Calculated properties

Task: estimate the DFT-PBEsol result for Fe₃Co₂ (space group P-3m1) ((0001) plane strained biaxially by -4.5%, remaining dimensions unchanged).
Answer: nearest-neighbor distance averaged over all atoms 2.269 Å, minimum distance from Fe to its nearest neighbors 2.256 Å and maximum first-shell bond length around iron 2.727 Å

Task: estimate the DFT-PBEsol result for U₂BiN₂ (space group I4/mmm) ((001) plane strained biaxially by +2.4%, remaining dimensions unchanged).
Answer: nearest-neighbor distance averaged over all atoms 2.489 Å, minimum distance from N to its nearest neighbors 2.254 Å and maximum first-shell bond length around nitrogen 2.254 Å

Q: What does r²SCAN+D3(BJ) give for nevskite (BiSe) ([1-100] axis strained by +1.5%, remaining dimensions unchanged)?
A: The nearest-neighbor distance averaged over all atoms is 2.926 Å, the minimum distance from Se to its nearest neighbors is 2.861 Å and the maximum first-shell bond length around selenium is 3.111 Å.

Task: estimate the r²SCAN+rVV10 result for a sheet of SnSeTe.
Answer: nearest-neighbor distance averaged over all atoms 2.812 Å, vertical distance between the top and bottom atoms 10.07 Å, lattice constant a 3.963 Å and average Sn-site bond length (6 nearest neighbors) 2.837 Å

Task: estimate the DFT-r2SCAN result for Nb₄Mo₃Ni₂ (space group P-3m1) (lattice fixed to that of Nb₄Mo₃Ru₂).
Answer: nearest-neighbor distance averaged over all atoms 2.669 Å and average Ni-site bond length (8 nearest neighbors) 2.753 Å

Q: What does DFT-r2SCAN give for anosovite-type Ta₃N₅ ([001] axis strained by +3%, remaining dimensions unchanged)?
A: The nearest-neighbor distance averaged over all atoms is 2.006 Å, the minimum distance from N to its nearest neighbors is 1.959 Å and the maximum first-shell bond length around nitrogen is 2.291 Å.

Task: estimate the DFT-r2SCAN result for La₆PAs₅ (space group C2/m) (+3% [001]/[010] shear strain).
Answer: nearest-neighbor distance averaged over all atoms 3.054 Å, minimum distance from La to its nearest neighbors 3.032 Å and maximum first-shell bond length around lanthanum 3.137 Å

Q: What does DFT-r2SCAN give for TiSi3NbC5 (space group P3m1) (+1% uniaxial strain along [0001], other dimensions held)?
A: The nearest-neighbor distance averaged over all atoms is 1.940 Å, the minimum distance from Nb to its nearest neighbors is 2.025 Å and the maximum first-shell bond length around niobium is 2.188 Å.

Q: What does DFT-r2SCAN give for Pt3Cu4Sn (space group C2/m) (on the lattice of Pt3Pd4Sn)?
A: The nearest-neighbor distance averaged over all atoms is 2.692 Å and the average Cu-site bond length (12 nearest neighbors) is 2.806 Å.

Q: What does DFT-r2SCAN give for PbHgSeTe (space group P3m1) (lattice fixed to that of CdHgSeTe)?
A: The nearest-neighbor distance averaged over all atoms is 2.785 Å and the average Pb-site bond length (4 nearest neighbors) is 2.978 Å.

Task: estimate the DFT-r2SCAN result for β-MoGe2 (space group I4/mmm) (+2.4% biaxial strain in the (100) plane, other dimensions held).
Answer: nearest-neighbor distance averaged over all atoms 2.703 Å, minimum distance from Mo to its nearest neighbors 2.730 Å and maximum first-shell bond length around molybdenum 2.850 Å

Task: estimate the DFT-PBEsol result for PtPdNi₅ (space group Imm2) (lattice fixed to that of CoPdNi₅).
Answer: nearest-neighbor distance averaged over all atoms 2.367 Å and average Pt-site bond length (12 nearest neighbors) 2.586 Å

Task: estimate the rev-vdW-DF2 result for V₃Se₄Te₂ (space group P3m1) ((11-20)-layered antiferromagnetic order).
Answer: nearest-neighbor distance averaged over all atoms 2.557 Å

Q: What does DFT-HSE06 give for AgGaS₂ (space group R-3m) (+0.75% [11-20]/[1-100] shear strain)?
A: The nearest-neighbor distance averaged over all atoms is 2.383 Å, the minimum distance from S to its nearest neighbors is 2.362 Å and the maximum first-shell bond length around sulfur is 2.458 Å.

Task: estimate the DFT-r2SCAN result for Cr8Al (space group C2/m) (on the lattice of V8Al).
Answer: nearest-neighbor distance averaged over all atoms 2.493 Å and average Cr-site bond length (14 nearest neighbors) 2.767 Å

Task: estimate the r²SCAN+rVV10 result for ZrMo3Se2Te6 (space group P3m1) (on the lattice of TiMo3Se2Te6).
Answer: nearest-neighbor distance averaged over all atoms 2.696 Å and average Zr-site bond length (6 nearest neighbors) 2.765 Å